Si(111) with an on-top H monolayer (one per top Si) plus an additional 5.2 HCl per nm², recoil ejection of H from the surface, PKA: H with 1 H–Si bond to the surface, depth from topmost atom: 2.27 Å, E_PKA = 4.203 eV, direction: outward normal, cell: 1.15 nm², temperature: 0 K, one trajectory by r²SCAN molecular dynamics -> instantaneous Ek of H in the surface-normal direction at 1.94 fs 3.67 eV, instantaneous Ek of H in the surface-normal direction at 4.11 fs 2.41 eV, instantaneous Ek of H in the surface-normal direction at 6.85 fs 1.13 eV, instantaneous Ek of H in the surface-normal direction at 11.13 fs 0.44 eV, instantaneous Ek of H in the surface-normal direction at 17.61 fs 0.16 eV, instantaneous Ek of H in the surface-normal direction at 29.04 fs 0.10 eV
OH-bearing amorphous HfO2 with 6.7 OH per nm², recoil ejection of H from the surface, single recoil event of 6.176 eV, outermost H knocked outward at 0° to the surface normal, 1 H-O bond to the substrate, 1.19 nm² supercell at 0 K by r²SCAN molecular dynamics (remark: a learned potential made the glass) -> instantaneous Ek of H in the surface-normal direction at 1.64 fs 4.39 eV, instantaneous Ek of H in the surface-normal direction at 3.75 fs 1.79 eV, instantaneous Ek of H in the surface-normal direction at 7.9 fs 0.36 eV, instantaneous Ek of H in the surface-normal direction at 17.21 fs 0.07 eV